First-principles data

At the MACE-MPA-0 (machine-learned potential) level, Co3Rh2 (I4/mmm, tetragonal) shows a G_VRH of 105.6 GPa, a Young's modulus E in the Hill approximation of 274.6 GPa, an elastic stiffness constant C11 of 390.8 GPa, an elastic stiffness constant C12 of 100.3 GPa, an elastic stiffness constant C13 of 198.3 GPa and an elastic stiffness constant C33 of 279.4 GPa.
At the MACE-MPA-0 (machine-learned potential) level, Ba2In2P2O (I4/mmm) shows a G_VRH of 23.92 GPa, a Young's modulus E in the Hill approximation of 62.33 GPa, an elastic stiffness constant C11 of 88.93 GPa, an elastic stiffness constant C12 of 46.90 GPa, an elastic stiffness constant C13 of 28.44 GPa and an elastic stiffness constant C33 of 90.51 GPa.
At the rigid-ion Morse (force field) level, Ni3SrO4 (Pm-3n, cubic) shows a G_VRH of 38.69 GPa, a Young's modulus E in the Hill approximation of 104.9 GPa, an elastic stiffness constant C11 of 284.6 GPa, an elastic stiffness constant C12 of 38.81 GPa, an elastic stiffness constant C44 of 13.09 GPa and a Voigt-Reuss-Hill Poisson ratio ν_VRH of 0.355.
At the EAM (force field) level, WCo7 (Fm-3m) shows a G_VRH of 47.55 GPa, a Young's modulus E in the Hill approximation of 130.9 GPa, an elastic stiffness constant C11 of 193.2 GPa, an elastic stiffness constant C12 of 169.2 GPa, an elastic stiffness constant C44 of 107.6 GPa and a Voigt-Reuss-Hill Poisson ratio ν_VRH of 0.377.
At the PET-OMat-S (machine-learned potential) level, FeSb2O6 (P-31m) shows a G_VRH of 47.72 GPa, a Young's modulus E in the Hill approximation of 125.6 GPa, an elastic stiffness constant C11 of 251.4 GPa, an elastic stiffness constant C12 of 129.8 GPa, an elastic stiffness constant C13 of 55.33 GPa and an elastic stiffness constant C33 of 129.7 GPa.
According to PET-MAD-S 1.6 (machine-learned potential), Cu3K2RbSb2 (R-3m, rhombohedral) (at the lattice parameters of RbK2Cu3As2) has a G_VRH of 15.54 GPa, a Young's modulus E in the Hill approximation of 41.31 GPa, an elastic stiffness constant C11 of 54.45 GPa, an elastic stiffness constant C12 of 33.49 GPa, an elastic stiffness constant C13 of 28.88 GPa and an elastic stiffness constant C33 of 72.15 GPa.
According to EAM (force field), AlAgCo2 (P4/mmm, tetragonal) has a G_VRH of 49.41 GPa, a Young's modulus E in the Hill approximation of 132.6 GPa, an elastic stiffness constant C11 of 177.3 GPa, an elastic stiffness constant C12 of 117.0 GPa, an elastic stiffness constant C13 of 121.7 GPa and an elastic stiffness constant C33 of 182.7 GPa.
According to MACE-MPA-0 (machine-learned potential), Al2Ta5W (P-4m2, tetragonal) has a G_VRH of 97.60 GPa, a Young's modulus E in the Hill approximation of 251.3 GPa, an elastic stiffness constant C11 of 333.6 GPa, an elastic stiffness constant C12 of 117.2 GPa, an elastic stiffness constant C13 of 119.2 GPa and an elastic stiffness constant C33 of 398.4 GPa.
At the GGA-PBEsol level, CsH (Fm-3m, cubic) (at the lattice parameters of RbH) shows a G_VRH of 9.24 GPa, a Young's modulus E in the Hill approximation of 23.57 GPa, an elastic stiffness constant C11 of 48.13 GPa, an elastic stiffness constant C12 of 2.12 GPa and an elastic stiffness constant C44 of 4.47 GPa.
At the GGA-PBEsol level, Sc4SrBaO8 (P-31m, trigonal) shows a G_VRH of 11.74 GPa, a Young's modulus E in the Hill approximation of 33.67 GPa, an elastic stiffness constant C11 of 113.6 GPa, an elastic stiffness constant C12 of 110.6 GPa and an elastic stiffness constant C13 of 55.46 GPa.
At the SevenNet-l3i5 (machine-learned potential) level, Zn2TlKAs2 (P-3m1, trigonal) shows a G_VRH of 14.73 GPa, a Young's modulus E in the Hill approximation of 37.41 GPa, an elastic stiffness constant C11 of 81.45 GPa, an elastic stiffness constant C12 of 33.82 GPa, an elastic stiffness constant C13 of 10.03 GPa and an elastic stiffness constant C33 of 24.99 GPa.
At the SevenNet-l3i5 (machine-learned potential) level, NbTaLa2O8 (C2, monoclinic) shows a G_VRH of 46.14 GPa, a Young's modulus E in the Hill approximation of 121.5 GPa, a Voigt-Reuss-Hill Poisson ratio ν_VRH of 0.317, a vL (polycrystal) of 5.090 km/s, a polycrystalline transverse sound velocity of 2.637 km/s and a Debye temperature ΘD from the average sound velocity of 363.1 K.